Simulation summary

MnCoAs (P6̄2m) by r2SCAN => enthalpy of formation -0.28 eV per atom
Ta3Ni5Se (P4/nmm) by r2SCAN+rVV10 => V/N 14.0 Å³ per atom
MnRu₄Si₃ (P4/mmm) by PBE => enthalpy of formation -0.51 eV per atom
Y₃CrO₄Se₂ (P3̄m1) by r2SCAN+rVV10 => calculated density 5.44 g cm⁻³, crystal binding energy relative to isolated atoms 6.35 eV per atom
xenotime-type LuAsO₄ by HSE06 => calculated E_gap 5.95 eV
LaTh2O4N (R3m) by r2SCAN => magnetization M 0.00 μB per atom
Eu₄Be₃Si₃F₂ (R3m) by r2SCAN => calculated E_gap 0.00 eV
Re₄Os₅Pd (Amm2) by r2SCAN => magnetization M 0.00 μB per atom
HgVO₃ (P1̄) by r2SCAN+rVV10 => enthalpy of formation -1.87 eV per atom
CuFeF4 (P21/c) by r2SCAN+U => calculated density 4.94 g cm⁻³, energy relative to the most stable decomposition products 57 meV atom⁻¹
Be₃Mo₄S₁₁ (P6̄) by r2SCAN+rVV10 => calculated density 3.72 g cm⁻³, energy relative to the most stable decomposition products 120 meV atom⁻¹, crystal binding energy relative to isolated atoms 4.82 eV per atom
TmNiBe₂ (Cmcm) by PBE => bulk modulus K 91 GPa